Calculated properties

compound	case	method	remark	binding energy of occupied level 10, counted from the highest, with levels of like energy grouped [eV]	binding energy of occupied level 11, counted from the highest, with levels of like energy grouped [eV]	binding energy of occupied level 12, counted from the highest, with levels of like energy grouped [eV]	binding energy of occupied level 13, counted from the highest, with levels of like energy grouped [eV]
gaseous SeH(tBu)	name: (tert-butyl)hydridoselenium	G0W0@ωB97X-D3(BJ)//ωB97X-D3(BJ)	not checked against measurements	22.2	22.3	22.6	25.9